First-principles data

| compound | symmetry | case | method | electron effective mass [electron masses] |
|---|---|---|---|---|
| Zr₈PdPt₇Sn₂Ge₂Si₄ | No. 8 | - | DFT-PBEsol | 0.97 |
| HfPt2S3Se3 | Cm | sheet, 1 layer | rVV10 | 0.82 |
| La₂SeF₂Cl₂ | No. 166 | - | r2SCAN+rVV10 | 0.91 |
| ordered Cs₀.₅Li₀.₅AgBr₂ | No. 23 | - | DFT-PBEsol | 0.49 |